Simulation summary

[r2SCAN+rVV10] Rb2NiPt2Se4 (rubidium nickel platinum selenide) (space group Fmmm): computed min. direct gap = 0.74 eV, computed energy gap including spin-orbit interaction = 0.69 eV